DFT results

We ran GGA-PBE on a (110) film of mercury telluride (about 7 Å thick) and found that its ionisation energy is 4.9 eV.
We ran GGA-PBEsol on Ni incorporated on the Si sublattice (Ni_Si) (next to 4 Pd and 4 Pt) in Pt2Pd2GeSi [Cm, no. 8] (1 in 6) and found that its length of lattice vector a is 7.121 Å, its cell parameter along the b axis is 3.991 Å, its unit-cell parameter c is 13.36 Å, its average distance from the impurity site to the 8 nearest atoms is 2.485 Å and its ΔV_atom/V_atom is -0.298 %.
When the (11-20) surface of Mg2PCl [P-6m2] (13.4 Å film) is calculated with GGA-PBEsol, the calculated VBM–CBM gap is 1.4 eV.
When the (001) surface of Ba2MnO3 [C2/c] (19.0 Å film) is calculated with LDA (remark: not the ground state), the largest single-site spin moment (m_max) is 4.213 μ_B.